Simulation summary

We ran r2SCAN+rVV10 on CaMgPBr (space group R-3m) and found that its E above hull is 3 meV/atom, its cohesive energy (E_coh) is 3.84 eV atom⁻¹ and its crystallographic density D_x is 2.86 g/cm³.
We ran r²SCAN on Fe3Pt2 (space group P4/mmm) and found that its volume is 13.5 Å³ per atom.
When Ca2Pt3AlGe4 (space group P-4m2) is calculated with r²SCAN, the unscreened intraband plasma energy is 5.05 eV, the lowest principal unscreened plasma frequency is 4.01 eV, the energy of the lowest plasmon mode is 15.41 eV, the plasmonic FOM (−Re ε/Im ε) at 633 nm is 0.39, the solar absorptance of an opaque sample is 41 % and the T_lum (film thickness 10 nm) is 42 %.
When Ca2PbMgBr8 (space group P2/m) is calculated with r2SCAN shifted to the HSE06 gap+SOC, the n (λ = 589 nm, E at 41° to a) is 1.96, the principal refractive index at 589 nm (axis inclined 40° to c) is 2.00 and the refractive index at 589 nm for light polarized along b is 2.04.
We ran r2SCAN+rVV10 on RbKSr2Bi2 (space group P4mm) and found that its conduction-band effective mass is 0.20 m₀.
We ran r²SCAN on Sc3Hf3NbN8 (space group R-3m) and found that its NN Nb–N separation is 2.12 Å, its NN Hf–N separation is 2.22 Å and its NN Sc–N separation is 2.25 Å.
When CsLiAg2Br4 (space group I222) is calculated with r2SCAN+rVV10, the m_e* along a is 0.38 m₀, the m_e*[010] is 0.45 m₀ and the m_e*[001] is 0.74 m₀.
When PtGa3 (space group Cmcm) is calculated with r²SCAN, the K_0 is 117 GPa.
When LiTl3V2Cl9 (space group C2/m) is calculated with r2SCAN+U, the volume is 24.1 Å³ per atom.
We ran r²SCAN on Ca2In3Sn4 (space group C2/m) and found that its elastic stiffness constant C11 is 61.6 GPa, its elastic stiffness constant C12 is 34.5 GPa, its elastic stiffness constant C13 is 26.0 GPa, its elastic stiffness constant C22 is 68.3 GPa, its elastic stiffness constant C23 is 28.9 GPa and its elastic stiffness constant C33 is 60.5 GPa.
When Ag3InTiS4 (space group P-43m) is calculated with r2SCAN+rVV10, the energy separation ΔE to the next valence band is 0.00 eV.
When NiCuGa2 (space group Pnma) is calculated with r²SCAN, the imaginary dielectric function ε_2 (interband only) at 3 eV is 18 and the imaginary dielectric function ε_2 (interband only) at 5 eV is 10.